{"formula": "gas-phase ligand exchange between Nb(N(CH₃)₂)5 and Si₂H₆ yielding NbH(N(CH₃)₂)4 and CH₃N(CH₃)SiH₂SiH₃", "xc": "ωB97X-D3(BJ)", "Nb-N distance (reacting bond in the first reactant) [Å]": 2.03, "Nb-N Mayer bond order (reacting bond in the first reactant)": 0.93, "Hirshfeld charge on the Nb in the first reactant [e]": 0.85, "Si-H distance (reacting bond in the second reactant) [Å]": 1.49, "Si-H Mayer bond order (reacting bond in the second reactant)": 0.95, "Hirshfeld charge on the Si at the reaction site in the second reactant [e]": 0.2}